Within DFT (r2SCAN), SrPdZnAl2 [I4mm] (remark: without LO-TO splitting) is found to have a maximum zone-center phonon frequency (no LO-TO splitting) of 272 cm⁻¹. Within DFT (PBEsol), As2TlO4F [C2/m] (remark: without LO-TO splitting) is found to have a maximum zone-center phonon frequency (no LO-TO splitting) of 552 cm⁻¹.